Calculated properties

* Ti3LiO6 [Cm, #8]: r²SCAN volume 10.2 A^3/atom
* Cu16B15AsSe32 [I-4, #82]: r2SCANh volume 17.3 A^3/atom
* spinel Y2CdS4 [Fd-3m]: HSE06 volume 25.4 A^3/atom
* Zr2Ge3 [Fmmm, #69]: r²SCAN volume 18.7 A^3/atom